{"compound": "TiGeO4", "space_group": "I-4m2", "method": "DD-r2SCANH with spin-orbit coupling", "excess of the least direct gap over the band gap by DD-r2SCANH [eV]": 0.23}